Formula  Symmetry  Case  Functional  Remark  Result
hydroxyl-terminated α-Al<sub>2</sub>O<sub>3</sub>(0001) (15.3 μ-OH/nm²)  -  band of the skeletal bend at C bonded to three C and Ru (the lower in wavenumber of 2 such; one mode per cell) at the reacting site after the step O-H* + Ru(EtCp)2 → O-Ru(EtCp)* + EtCpH, 1.4 nm² per periodic cell  r²SCAN+rVV10  not checked against measurements; the product may have lower forms  per-cell infrared absorption intensity for light polarized normal to the surface 7.9 km/mol
amorphous Ga-Zn oxide (Ga:Zn = 5:1)  -  Ga atom (bonded to 4 O at 1.83 to 1.90 Å) (the 3rd highest in coupling of 3 such), defect-free, quenched sample 7  HSE06 on r²SCAN geometries  such values missed their lab check; a learned potential made the glass  ⁷¹Ga quadrupole coupling C_Q (eQV_zz/h) -18.4 MHz
GeO<sub>2</sub> layer on the (001) surface of germanium  -  O atom (bonded to 2 Ge at 1.72 to 1.73 Å with an angle of 158°; 3.6 Å from the defect's centre; 2.9 Å into the amorphous GeO2 from the interface) at a Ge dangling bond (backed by two Ge and one O) with added F (charge 0; 0.1 Å into the Ge from the interface) in a stack  r²SCAN ΔSCF on HSE06 geometries  atoms' shifts narrowly missed their lab check; one small model of the interface  ΔBE(O 1s) vs. the interior mean of defect-free amorphous GeO<sub>2</sub> -0.18 eV
thermal ALD of TaN on N-terminated ε-TaN(10-11) from Ta(CH3)3Cl2, then (CH3)2NNH2  -  doses: 10 Pa for 2 s then 100 Pa for 10 s, with 5 s purges  a mean-field microkinetic model on r²SCAN+rVV10//rev-vdW-DF2 (worse than guessing on published processes)  this model missed its lab check; the model lacks some of a nitride's states, so a lack of growth may be false; growth from the precursor alone may be false; the model has no sink for the precursor's carbon, so any that stays limits growth; no growth of TaN, with solid C favoured; that may be false, as this functional puts deposition too far uphill  net number of N atoms deposited per unit area per cycle at 100 °C 0.00 atoms/nm²; net number of Ta atoms deposited per unit area per cycle at 100 °C 0.00 atoms/nm²; net number of N atoms deposited per unit area per cycle at 200 °C 0.00 atoms/nm²; net number of Ta atoms deposited per unit area per cycle at 200 °C 0.00 atoms/nm²; net number of N atoms deposited per unit area per cycle at 300 °C 0.018 atoms/nm²; net number of Ta atoms deposited per unit area per cycle at 300 °C 0.00 atoms/nm²
gas-phase oxidative addition Rh(hfac)(CO) + N2H4 → Rh(hfac)(NH2)2(CO)  -  hfac: hexafluoroacetylacetonate  PBE0-D3(BJ)//ωB97X-D3(BJ)  the same calculation in ωB97M-V missed its lab check on activation energies; spin-contaminated  enthalpic barrier at 298 K from infinitely separated reactants along the singlet reaction path 19.8 kJ/mol
aqueous oxidation of the Si-B bond of Si(OH)3-BH3⁻ (a cluster model of boron-doped silicon) by H2O2  -  alternative path (not the lowest found) via multi-step oxidation, 3 extra explicit waters, 1 M etchant  DLPNO-CCSD(T)/CBS//B3LYP-D4 plus ωB97M-V/SMD solvation  this method missed its lab check  maximum Gibbs energy rise from the reactants or any minimum to a later transition state at 25 °C 142.3 kJ/mol
bilayer of WSiGeN4 (N-Si-N-W-N-Ge-N from the bottom) on WSiGeN4 (N-Ge-N-W-N-Si-N from the bottom) in AbBcBbA BcCaCcB stacking  -  stacking listed bottom to top, anions in uppercase  r²SCAN+rVV10  not checked against measurements  energy of the valence band top at the Gamma point measured from the vacuum level above -5.394 eV; layer-projected weight of the valence band maximum (VBM) on layer 1 from the bottom 95 %; layer-projected weight of the valence band maximum (VBM) on layer 2 from the bottom 5 %; K-valley conduction band edge E<sub>c</sub> relative to the vacuum level on the upper side -3.747 eV; contribution of layer 1 from the bottom to the conduction band minimum 0.00 %; contribution of layer 2 from the bottom to the conduction band minimum 100 %
monoclinic HfO2  P21/c  Y on Hf's site next to interstitial Li, charge +1, spin 1/2, about C1 symmetry, nucleus: Y with 7 O at 2.16 to 2.35 Å, part of the defect, 2.28 Å from the atom with the most spin  DD-PBE0 on HSE06 geometries  a lower, rearranged state exists; the isotropic part lacks core polarization  A<sub>iso</sub>(⁸⁹Y) 3.65 MHz; ⁸⁹Y dipolar hyperfine coupling constant T (A∥ = A<sub>iso</sub> + 2T) -0.28 MHz
zinc-blende Si<sub>0.5</sub>Ge<sub>0.5</sub>  F-43m  substitutional phosphorus impurity at the germanium site complexed with an interstitial oxygen atom (P<sub>Ge</sub>–O<sub>i</sub>), an ordered alloy, charge +1, Cs symmetry, local vibrational mode: the 2nd highest of 7  PBEsol at r²SCAN's lattice  -  harmonic vibrational frequency (64-site supercell, single k-point) 489 1/cm
SiO<sub>2</sub>(10-10) (α-quartz) hydroxylated with 7.6 vicinal silanols per nm²  -  B atom (bonded to 3 Cl, and to O of the surface) of intact adsorbed BCl3, surface coverage 0.76 nm⁻²  r²SCAN on r²SCAN+rVV10 geometries  -  ground-state QTAIM charge of B 2.13 e; Bader charge on B in the core-hole state, including the charge of the hole 0.88 e; adsorbate Bader electron gain in the core-hole state (overstates charge transfer) 0.36
w-AlN  -  substitutional hafnium impurity at the aluminum site complexed with a vacant aluminum site (HfAl–VAl), charge +1, spin 3/2, about Cs symmetry, nucleus: Al with 4 N at 1.87 to 1.88 Å, 1.87 Å from the atom with the most spin, mean of 2 alike  HSE06  the ground state is unsure; the isotropic part lacks core polarization  principal ²⁷Al hyperfine coupling of smallest magnitude -8.78 MHz; intermediate-magnitude principal component of A(²⁷Al) -9.84 MHz; largest-magnitude principal component of A(²⁷Al) -10.0 MHz
the gas-phase ligand exchange Rh(MeCp)(chd) + AlCl3 → Rh(chd)Cl + Al(MeCp)Cl2  -  chd: 1,3-cyclohexadiene  ωB97X-D3(BJ)  -  Rh-Cl bond length in the first product (bond formed by the reaction) 2.25 Å; Rh–Cl Mayer bond order in the first product (new bond) 0.84; Hirshfeld charge q(Rh) in the first product 0.31 e; d(Al–C) of the new bond in the second product 2.19 Å; Mayer bond index for the Al-C bond formed in the second product 2.15; q(Al) (Hirshfeld, second product) 0.46 e
amorphous In-Ga-Zn oxide (In:Ga:Zn = 3:2:1)  -  Ga atom (bonded to 4 O at 1.80 to 1.89 Å), defect-free, quenched sample 5  HSE06 on r²SCAN geometries  such values missed their lab check; a learned potential made the glass; the sign means little, as η is near 1  ⁷¹Ga quadrupole coupling C_Q (eQV_zz/h) -23.0 MHz
TiSi<sub>2</sub>(C54)(001), rearranged from the bare surface, at 5.1 adsorbed O per nm²  -  1.57 nm² slab cell  r²SCAN+rVV10  a rebuilt layer, which a real surface needn't reach  mean net atomic charge (Bader) before modification, surface Ti that gains 1 added O neighbors 1.24 e; mean Bader charge of surface Ti bonded to 1 added O, after modification 1.39 e; average intact back-bond distance to Si and Ti prior to modification, for surface Ti subsequently coordinated by 1 added O 2.654 Å; mean bond length of the unbroken Ti–Si and Ti–Ti backbonds after surface modification (surface Ti bound to 1 of the added O atoms) 2.705 Å
Al<sub>2</sub>O<sub>3</sub>/Al<sub>0.25</sub>Ga<sub>0.75</sub>N(0001) interface with a nearby aluminum vacancy  -  interface 1: Ga-polar Al<sub>0.25</sub>Ga<sub>0.75</sub>N(0001) against Al<sub>2</sub>O<sub>3</sub>, site 6.0 Å into Al<sub>0.25</sub>Ga<sub>0.75</sub>N with 4 N neighbours  HSE06  one site in one model; the defect moves or rebonds away from this site; this method missed its lab check; includes rebonding  ΔQ (+3/0) 11.6 amu^½ Å
freestanding TiO<sub>2</sub> thin film with (110) surfaces and 4 cation layers derived from the orthorhombic α-PbO<sub>2</sub>-type structure (Pbcn)  -  indexed in a 4.5 × 5.5 × 4.9 Å basis, double-sided H<sub>2</sub>O adsorption, 2 per side per 35 Å² cell  one-shot HSE06 on r²SCAN+rVV10 orbitals and geometries  not checked against measurements; sensitive to the arrangement of H; the k-mesh can miss a band edge  energy from the valence band maximum to the vacuum level (average of both surfaces) 8.64 eV